First-principles data

Task: estimate the r²SCAN-D4//ωB97X-D3(BJ) result for the gas-phase dissociative ionization e⁻ + AlH(vinyl) → Al(vinyl)⁺ + H + 2 e⁻ (remark: not checked against measurements).
Answer: thermochemical threshold energy at 0 K 9.79 eV

Q: What does RPBE-D3//r²SCAN+rVV10 give for In(NMe2)3 adsorbed on hydroxylated wurtzite ZnO(0001), with 5.6 bridging OH per nm² (coverage 0.92 per nm², intact) (remark: not checked against measurements; the slab has an unscreened polarization field; counts from the monomer, though the vapour can be largely dimers; a bond of the surface opens)?
A: The adsorption energy (negative if bound) is -3.61 eV.

Q: What does LAK on r²SCAN geometries give for a Ga atom (bonded to 4 O; 3.59 Å from the defect) at an O vacancy holding one H (charge -1; as H on metal; the missing O was bonded to 1 In and 2 Zn; nearest metals Zn at 1.9 Å, Zn at 2.3 Å, Zn at 2.9 Å, In at 2.9 Å and Zn at 3.3 Å) in a-InGaZnO (In:Ga:Zn = 1:1:2) (remark: such values missed their lab check; a learned potential made the glass; it may ionize in a larger cell; metals trap two of the electrons, and in HSE06 such forms are almost never as stable as charge +1; includes a lasting rearrangement of the glass)?
A: The quadrupole coupling C_Q of ⁷¹Ga is -12.1 MHz.

Q: What does transition-state theory on r²SCAN+rVV10 give for bis(cyclopentadienyl)dihydridomolybdenum adsorbed on a full inhibitor layer of (dimethylamino)trimethylsilane (bound by SiMe3(NMe2) + H* → SiC3H9* + C2H7N; 2.7 per nm²) on a-Al2O3 with a surface OH coverage of 7.2 per nm² (1.11 nm² cell, gas at 10 Pa) (remark: not checked against measurements; one patch of a glass that a learned potential made; the slab has a lower form; with estimated vibrations)?
A: The log10 of the equilibrium fractional coverage by the intact molecule, ignoring reactions (250 °C) is -7.8.

Q: What does PBE0-D3(BJ)/SMD//B3LYP-D4 with 12 explicit outer waters give for the aqueous equilibrium [MoO3(OH)]⁻ + C6H8O7 ⇌ [MoO2(C6H6O7)(OH)]⁻ + H2O (ligand, in any protonation state: citrate) (remark: not checked against measurements, and ωB97M-V/SMD's mean absolute error on binding constants is 1.8 log units)?
A: The log10 of the equilibrium constant at 25 °C is 4.5.

Q: What does r²SCAN+rVV10 on rescaled rev-vdW-DF2 geometries give for subsurface interstitial C under the Si-terminated tetragonal WSi2(112) surface (1.2 C atoms/nm², most stable site 2.15 to 4.3 Å deep) (remark: the same calculation in rev-vdW-DF2 missed its lab check on pure metals; a host atom moved far off its site)?
A: The absorption energy (C taken from gaseous CH4 minus 2 H2, negative if exothermic) is 4.61 eV and the energy relative to C on the surface is 2.26 eV.

Q: What does BEEF-vdW on rescaled rev-vdW-DF2 geometries give for O-doped Pd(111) (one substitutional dopant, site 2.3 Å below the surface) (O relaxes off the site) (remark: the same calculation in rev-vdW-DF2 missed its lab check on pure metals)?
A: The substitution energy (O taken from gaseous H2O minus H2, Pd returned to solid Pd) is 3.12 eV and the segregation energy (from the like site 4.5 Å deep, negative if this site is favored) is -0.19 eV.

Task: estimate the scalar-relativistic r²SCAN result for a two-atom system of uncharged Be and Tc in free space (lowest electronic state found).
Answer: energy of the next electron configuration found above the lowest (2 Å apart) 0.12 eV

Task: estimate the transition-state theory on HSE06-D3(BJ)//r²SCAN+rVV10 result for the reaction [CH3O3S]* + HfCp(NMe2)3 → NMe2* + [CH3O3S]Hf(C5H5)(NMe2)2 (HfCp(NMe2)3 = (cyclopentadienyl)tris(dimethylamido)hafnium) at a full inhibitor layer of methanesulfonic acid (bound by MeSO3H + NH2* → CH3SO3* + NH3; 3.4 per nm²) on amorphous Si3N4 with 4.3×10¹⁴ cm⁻² NH2 and 4.3×10¹⁴ cm⁻² NH (1.16 nm² cell, gas at 10 Pa) (remark: not checked against measurements; from a constrained structure, not a true saddle; its edge-sharing tetrahedra may be unusually reactive; one patch of a glass that a learned potential made; the slab has a lower form; with estimated vibrations).
Answer: log10 of the rate constant of the reaction from the adsorbed state in s⁻¹ (250 °C) -29.2

Task: estimate the r²SCAN+rVV10//rev-vdW-DF2 result for SiCl2N(CH3)2* → SiClN(CH3)2* + Cl* on the Si-terminated (10-11) surface of hexagonal MoSi2 (remark: the same calculation in rev-vdW-DF2 missed its lab check).
Answer: activation barrier from the adsorbed reactant 0.40 eV

Q: What does r²SCAN on r²SCAN+rVV10 geometries give for one triplet O2 molecule in FSG (SiOF) with 7 at.% F (modeled as Si36F8O68) (at one cell's lowest site, centred 3.2 Å from the nearest atom of the undisturbed glass, closest contact O to F 3.14 Å) (remark: not checked against measurements; the glass is a bond-switching model; the search can miss sites where the gas takes an electron or reacts)?
A: The solution energy (from the free gas, negative if bound) is -0.10 eV.

Task: estimate the transition-state theory on rev-vdW-DF2//r²SCAN+rVV10 result for the reaction HfCp(NMe2)3 → C11H22HfN3* + H* (by C-H scission; HfCp(NMe2)3 = (cyclopentadienyl)tris(dimethylamido)hafnium) at a full inhibitor layer of pyridine (bound by pyridine → C5H4N* + ½ H2; 4.7 per nm²), less one molecule per cell, on bare W(110) (1.48 nm² cell, gas at 10 Pa) (remark: not checked against measurements; a product has no bond to the surface, and might desorb; the inhibitors move aside, over an unknown barrier; with estimated vibrations).
Answer: log10 of the reverse rate constant in s⁻¹ (250 °C) 6.1

Q: What does r²SCAN ΔSCF on r²SCAN+rVV10 geometries give for a Si atom (in Cl5Si2; bonded to 3 Cl and Si) of reacted Si2Cl6 (split into Cl5Si2 (on O) and Cl (on Ga)) on amorphous InGaZnO4 surface at a coverage of 6.9 OH per nm² (coverage 0.86 per nm²) (remark: not checked against measurements; one small patch, and a learned potential made the glass; the surface is metastable, as it has a lower form; other products may be lower)?
A: The core-level Si 2p3/2 binding-energy shift (relative to Si bonded to 3 Cl and Si in gaseous Si2Cl6) is -1.35 eV, the initial-state part of the Si 2p3/2 shift (relative to Si bonded to 3 Cl and Si in gaseous Si2Cl6) is -0.50 eV and the final-state (screening) part of the Si 2p3/2 shift (relative to Si bonded to 3 Cl and Si in gaseous Si2Cl6) is -0.85 eV.

Task: estimate the PBEsol result for rutile-type TiO2 with 2 substitutional Al on the Ti sublattice and 1 vacancy on the O sublattice per 16-formula-unit cell (lowest arrangement found, (110) film at -2% biaxial strain, space group Fmm2) (remark: not checked against measurements; the rutile cell can't hold a distortion that may lower it; for one orientation of the dopants).
Answer: lowest zone-center optical phonon (47-atom cell, no LO-TO splitting) 75 cm-1 and highest zone-center optical phonon (47-atom cell, no LO-TO splitting) 900 cm-1

Q: What does r2SCAN give for a-In-Ga-O (In:Ga = 1:5) containing an H_i defect (charge +1, as a hydroxyl whose O is bonded to Ga at 1.95 Å, Ga at 2.24 Å, In at 2.24 Å, with the next O 1.57 Å from H) (remark: a learned potential made the glass; this method's wavenumbers just missed their lab check)?
A: The harmonic O-H stretch wavenumber is 3066 cm-1, the O-H bond length is 0.995 Å and the Bader charge of H is 0.63 e.

Task: estimate the RPBE ΔSCF on r²SCAN+rVV10 geometries result for an O atom (in O2; bonded to O, and to 2 Ir of the surface) of reacted O3 (split into O2 (on Ir) and O (on Ir)) on 0.25 ML O(fcc)/Ir(111)-(2×2) (coverage 0.98 per nm²) (remark: other products may be lower).
Answer: core-level O 1s binding energy (from the Fermi level, calibrated to one measured line) 531.34 eV

Q: What does a mean-field microkinetic model on RPBE//rev-vdW-DF2 (worse than guessing on published processes) give for Mo growth on Mo(110) by thermal ALD with alternating pulses of Mo(acac)3 and SiH(CH3)3 (doses: 10 Pa for 2 s then 100 Pa for 10 s, with 5 s purges, acac: acetylacetonate) (remark: this model missed its lab check; the precursor already loosens a ligand as it lands; the model has no sink for the precursor's carbon, so any that stays limits growth; no growth of Mo, with solid C favoured; that may be false, as this functional puts deposition too far uphill; not yet steady)?
A: The net Mo growth per cycle (400 °C) is 0.00 atoms/nm².

Q: What does LDA give for polar o-ZrO2 with 3.12% of the cations replaced by Be and 1.56% of the O sites left vacant as compensation ((001) film at 0% biaxial strain, one quasi-random Zr31BeO63 cell, single domain, axis 1 the long one and 3 along the polarization as counted from fluorite) (remark: not checked against measurements)?
A: The piezoelectric constant e33 is -2.05 C/m², the piezoelectric constant e31 is -0.99 C/m², the piezoelectric constant e32 is -1.75 C/m², the piezoelectric constant e15 is 0.05 C/m² and the piezoelectric constant e24 is 0.77 C/m².

Q: What does rev-vdW-DF2 give for the reaction cyclo[CH2CH2CHCHCH]* → CpH* + H* on Si-terminated HfSi(210) (axes b < c < a) (remark: not checked against measurements)?
A: The reaction energy (each species adsorbed separately) is 0.02 eV.

Task: estimate the rev-vdW-DF2//r²SCAN+rVV10 result for atomic O adsorbed on amorphous HfO2 with 6.7 F per nm² (coverage 0.84 per nm²) (remark: not checked against measurements; one small patch, and a learned potential made the glass; the surface is metastable, as it has a lower form; a bond of the surface opens).
Answer: adsorption energy (negative if bound) -2.70 eV and adsorption energy (against half a free O2 molecule) 0.38 eV

Q: What does HSE06 give for orthorhombic copper(II) selenide (r2SCAN structure, axes a < b < c)?
A: The product ρλ of resistivity and mean free path (constant mean free path, along a) is 16.2 ×10⁻¹⁶ Ω m², the product ρλ of resistivity and mean free path (constant mean free path, along b) is 18.7 ×10⁻¹⁶ Ω m², the product ρλ of resistivity and mean free path (constant mean free path, along c) is 129 ×10⁻¹⁶ Ω m² and the product ρλ of resistivity and mean free path (constant mean free path, from the conductivity's mean over directions) is 24.4 ×10⁻¹⁶ Ω m².

Task: estimate the RPBE result for an ordered alloy with Ge substituting for 1 of 8 Al atoms in aluminum nitride (P63mc) (wurtzite structure, neutral Al7GeN8 cell of symmetry P3m1, in tension along [0001], other stresses relaxed) (remark: not checked against measurements; earlier instabilities weren't tested).
Answer: ideal tensile strength (first peak of the true stress) 26.1 GPa, engineering tensile strain at the peak stress 13.1 % and change in the ideal tensile strength from the pure host's -26.5 %

Task: estimate the HSE06 result for InSe (monolayer, freestanding) with NH in place of one selenium atom (remark: the defect holds the carrier little better than the perfect sheet does; such values missed their lab check).
Answer: transition level above valence band (+1/0) -0.23 eV, transition level below conduction band (+1/0) 2.50 eV and transition level relative to the vacuum level (+1/0) -6.66 eV

Q: What does PBE0-D3(BJ)//ωB97X-D3(BJ) give for the gas-phase dissociative electron attachment e⁻ + CFI2 → CI2⁻ + F (remark: not checked against measurements)?
A: The thermochemical threshold energy at 0 K is 2.12 eV.